Calculated properties

YCoC [P42/mmc] | r2SCAN | formation energy from the elements: -0.37 eV/atom
monoclinic Ni2AlZr2N5 [Cm, no. 8] | r2SCAN | calculated direct band gap: 0.34 eV
monoclinic CuCd3Os4O13F [Cm, no. 8] | r2SCAN+U | largest atomic magnetic moment: 1.10 Bohr magnetons | volume magnetization μ_0M: 0.01 T | magnitude of the spin polarisation P at the Fermi energy: 47 %
V2SiO4 [Fddd], (111) surface | r2SCAN | surface energy: 0.82 J m⁻²
BiRuTaO7 [P63mc] | r2SCAN+rVV10 | largest atomic magnetic moment: 0.69 Bohr magnetons | volume magnetization μ_0M: 0.00 T | magnetic energy difference ΔE = E_other − E_FM (lowest-energy other order): -7 meV per magnetic atom
orthorhombic CaMoFe [Pmmn, no. 59] | r2SCAN | ρ_calc: 4.52 g/cm³ | formation energy with respect to competing phases: 97 meV atom⁻¹ | atomisation energy per atom: 4.03 eV/atom | Fermi-level density of states: 0.60 per eV per atom
cubic Sc4Mn2CH [Fd-3m, no. 227] | r2SCAN | net spin moment: 0.82 μB/atom
HfTiCrMn3 [P63mc] | r2SCAN | formation energy from the elements: -0.11 eV/atom